V2H3P4O16 (P1) by r²SCAN+U -> magnetisation 0.044 T
RuGdGe (Pnma) by r2SCAN meta-GGA -> magnetisation 1.50 T, spin polarisation at Fermi level -35 %